Simulation summary

Ni7Au2 (space group P-31m), neutral Ni vacancy (next to 6 Au and 6 Ni), 27-atom cell by r2SCAN => mean outward relaxation of the nearest neighbours around the defect -0.011 Å, largest displacement of a host atom 0.028 Å
cubic V$_3$Cr$_5$ (space group Im$\bar{3}$m), neutral vacant vanadium site, 32-atom supercell by r2SCAN => mean outward relaxation of the nearest neighbours around the defect -0.062 Å, largest displacement of a host atom 0.063 Å
trigonal BeCdZnTe$_3$ (space group P3m1), neutral Te-on-Cd antisite, 24-atom supercell by HSE06 => mean outward relaxation of the nearest neighbours around the defect 0.114 Å, largest displacement of a host atom 0.460 Å
orthorhombic Hf$_4$IrZn$_3$ (space group Pmmm), neutral Ir-on-Hf antisite (next to 8 Zn), 32-atom supercell by r2SCAN => mean outward relaxation of the nearest neighbours around the defect -0.132 Å, largest displacement of a host atom 0.164 Å
trigonal In$_3$Au$_3$PdSn$_2$ (space group P3m1), neutral vacant In site (6-fold site), 36-atom supercell by r2SCAN => mean outward relaxation of the nearest neighbours around the defect -0.373 Å, largest displacement of a host atom 1.954 Å
tetragonal Ni$_9$SiSb$_2$ (space group P4/mmm), neutral Ni-on-Sb antisite, 48-atom supercell by r2SCAN => mean outward relaxation of the nearest neighbours around the defect -0.062 Å, largest displacement of a host atom 0.074 Å
tetragonal Zr$_2$CrIr$_2$CuAl$_2$ (space group P$\bar{4}$m2), neutral Cr-on-Cu antisite, 32-atom supercell by r2SCAN => mean outward relaxation of the nearest neighbours around the defect 0.048 Å, largest displacement of a host atom 0.056 Å
Co3Ni3In2 (space group Amm2), neutral In vacancy (site 1 of 2), 32-atom cell by r2SCAN => mean outward relaxation of the nearest neighbours around the defect -0.104 Å, largest displacement of a host atom 0.157 Å